Calculated properties

vdW-DF-cx run on Y4CTe2 in C2/m, (110) surface, 10.9 Å thick finished: work function = 2.15 eV
HISS run on Mo2NbTiN4 in P-6m2, (11-20) surface, 7.1 Å thick finished: work function = 3.82 eV
DFT (r2SCAN) run on BaPdGe in P213, (001) surface, 6.7 Å film finished: work function = 3.06 eV
hybrid DFT (HSE06) run on Ni2Fe3Mn2 in C2/m, (100) surface, 9.9 Å thick (remark: not the ground state; doubtful) finished: work function = 4.03 eV
DFT (PBEsol) run on Sn2InPd2Au, film with its surfaces parallel to the (10-10) planes, ca. 12 Å thick, in the ordered crystal's own setting finished: work function = 4.39 eV
DFT (r2SCAN) run on InAu2Ni, film with its surfaces parallel to the (100) planes, ~8 Å thick ({110} of the parent tetragonal lattice), outermost In replaced by Al finished: work function = 4.80 eV
DFT (PBEsol) run on Al4CoTi, film with its surfaces parallel to the (010) planes, ca. 10 Å thick, in the ordered crystal's own setting finished: work function = 4.28 eV
SCAN+rVV10 run on Mg6IrPd2 in P-3m1, (10-10) surface, 7.9 Å film finished: work function = 3.85 eV
HSE12s run on Pd2Pt8Rh in C2/m, (100) surface, 20.3 Å thick finished: work function = 5.08 eV
DFT (PBEsol) run on Mn7Zr6 in R-3m, (10-11) surface, 8.4 Å thick (remark: doubtful: the cells may be in different spin or electronic states, so their differences needn't come from the stated change) finished: work function = 3.49 eV
r²SCAN+SOC run on Zr4Se3Te5 in Pm, 2D form, 2 layers thick finished: work function = 4.97 eV
DFT (r2SCAN) run on BiPd2Ca2 in P4/mbm, (100) surface, 11.6 Å thick finished: work function = 2.86 eV
BLYP run on CoCuLaP2 in I-4m2, (100) surface, 5.9 Å thick finished: work function = 3.31 eV
r²SCAN+D3(BJ)-ATM run on Mo2C in Pnnm, (010) surface, 10.4 Å thick finished: work function = 3.74 eV [lab value: Mo2C (phase not stated): work function = 4.74 eV]
HSEsol run on W3V4Ti2 in P-3m1, (10-11) surface, 10.2 Å thick (remark: doubtful) finished: work function = 3.73 eV
DFT (PBEsol) run on Os2Gd in P6_3/mmc, (10-10) surface, 9.1 Å thick finished: work function = 3.11 eV
LDA+U run on CuUPO in P4/nmm, (100) surface, 5.6 Å thick finished: work function = 4.18 eV
DFT (r2SCAN) run on BaLa2Se3 in P-3m1, (10-10) surface, 3.8 Å film finished: work function = 3.00 eV
DFT (r2SCAN) run on CoRh, film with its surfaces parallel to the (110) planes, ~9 Å slab cut parallel to {100} of the cubic parent structure, with Al occupying the outermost Co sites (remark: doubtful) finished: work function = 4.96 eV
DFT (LDA) run on TaIr, (101) film, about 11 Å thick ({210} on the underlying cubic axes), with Pd for the outermost Ir finished: work function = 4.55 eV
N12 run on Ga3FeLa3Ge2 in P-62m, (10-10) surface, 18.5 Å thick finished: work function = 2.52 eV
hybrid DFT (HSE06) run on Pt5Co3Fe2 in P4/mmm, (110) surface, 7.6 Å thick (remark: doubtful: the cells may be in different spin or electronic states, so their differences needn't come from the stated change) finished: work function = 4.83 eV
optB88-vdW run on InPt2Ca2 in C2/c, (100) surface, 9.7 Å thick finished: work function = 3.44 eV
DFT (PBEsol) run on Hg5Mn2, film with its surfaces parallel to the (100) planes, thickness ≈ 10 Å, Au substituted for the outermost Hg finished: work function = 4.54 eV